Simulation summary

Formula, Case, Functional, Remark, Result
adsorbate-free Mo (110) facet, "surface Mo atom (bonded to 10 Mo, and to S of the adsorbate; 0.1 Å above the adsorbate-free surface's top heavy atom; one of 2 alike) beside intact adsorbed H2S, adsorption density 0.89 nm⁻²", RPBE ΔSCF on r2SCAN+rVV10 geometries, "at best metastable, as a reacted form is lower", "core-level Mo 3d5/2 binding energy (from the Fermi level, calibrated to one measured line) 227.71 eV; core-level Mo 3d5/2 binding-energy shift (relative to the substrate's own line) -0.19 eV"
dissociative electron attachment to gas-phase MoF4Cl yielding MoF4⁻ + Cl, -, PBE0-D3(BJ)//ωB97X-D3(BJ), not checked against measurements, thermochemical threshold energy at 0 K 0.33 eV
rock salt ZnO with Ca on 25% of the cation sites, "stress-free, one quasi-random Zn36Ca12O48 cell", PBEsol, not checked against measurements, lattice constant a 4.396 Å
chlorine incorporated in place of oxygen in an amorphous Ga-Zn-O network (Ga-to-Zn ratio of 1 to 1), "O site, originally CN = 3 with r(O–Ga) = 1.83, 1.84 Å and r(O–Zn) = 1.98 Å", HSE06 (relaxed in HSE06), a learned potential made the glass; not checked against measurements; one site in one model, "reaction energy of filling the O vacancy (negative if favourable) (from ½Cl2, charge 0 when empty and +1 when filled, Fermi level at the conduction band minimum) -1.16 eV; reaction energy of filling the O vacancy (negative if favourable) (from ½Cl2, charge +2 when empty and +1 when filled, Fermi level at the conduction band minimum) -3.17 eV"